When neutral hydrogen in an interstitial position (Hᵢ) in hexagonal PtSrSb (space group P6̄m2) (calculated in a cell of 24 atoms) is calculated with DFT-PBEsol, the electronic density of states near the Fermi level (within about 0.4 eV) is 0.487 states/eV per atom.
When aluminum-site magnesium (Mg(Al)) (site 3 of 3) in monoclinic ordered In₀.₂₅Al₀.₇₅P (space group Cm) (on 1 of 18 sublattice sites) is calculated with AM05, the theoretical largest energy gap near the Fermi level is 1.673 eV and the theoretical energy of the lowest unoccupied state relative to the highest occupied state is 0.000 eV.
We ran HSEsol on manganese-site titanium (Ti(Mn)) in monoclinic IrMnZr (space group C2/m) (on 1 of 12 sublattice sites) (remark: doubtful) and found that its net spin magnetisation per cell is 1.801 Bohr magnetons.
When a (112̄0) surface slab of Zr₃C (thickness ~8 Å, Ta replacing the outermost Zr atoms) is calculated with vdW-DF3-opt2, the work function Φ is 3.8 eV.